Calculated properties

| compound | space group | case | method | remark | result |
|---|---|---|---|---|---|
| (110)-oriented Nb₆CP₂ surface | C2/m | thickness t = 12.7 Å | GGA-PBEsol | - | calculated band gap 0.00 eV |
| MgAl₂S₂Se₂ | P1 | - | TASK | - | calculated band gap 4.51 eV |
| Ti5NbCo4 | P4/mmm | (110) surface, 8.3 Å film | r2SCAN meta-GGA | doubtful | surface energy 2.21 J/m2 |
| Sr₃Rh₂Zn | R-3c | Srᵢ⁰, 24-atom supercell | r2SCAN meta-GGA | doubtful: the average over energy may be far from the value at the Fermi level itself, and can even change the other way | density of states within about 0.4 eV of the Fermi level 0.457 states/eV per atom |
| La₃NiAlS₇ | P6₃ | Bi_{Ni}, 1/4 substitution | HSE06 hybrid DFT | not the ground state | calculated gap between filled and empty levels 1.559 eV; net spin moment of the cell 5 μB; largest spin moment on one atom 1.533 μB |
| AgGaSO | I212121 | - | SevenNet-l3i5 (machine-learned potential) | - | energy of formation -0.81 eV/atom |
| Al₂NP | P-4m2 | C_{N}, 1/8 substitution | HSE06 hybrid DFT | doubtful: it includes the strain energy of another functional's geometry | substitution energy 3.05 eV |
| InAlP₂ | Cm | As_{P} (site 1 of 6), 1/18 substitution | GGA-PBEsol | - | substitution energy 0.18 eV |